{"formula": "vertical In2Se3-down/SnSe2 heterostructure of monolayers", "xc": "HSE06 with r2SCAN's spin-orbit shift", "remark": "unreliable, as it has next to no gap", "calculated band gap of the bottom layer [eV]": 1.45, "calculated band gap of the top layer [eV]": 1.50}